Calculated properties

HSE06 hybrid DFT predicts that YLaI2Cl4 (R32, #155) has a computed minimum direct band gap of 4.70 eV, a volumetric mass density of 2.83 g/cm3 and an energy above the lowest-energy combination of other phases of 35 meV/atom.
HSE06 hybrid DFT gives GaAl(BO3)2 (R-3) a computed minimum direct band gap of 7.06 eV and a computed fundamental gap including spin–orbit effects of 7.05 eV.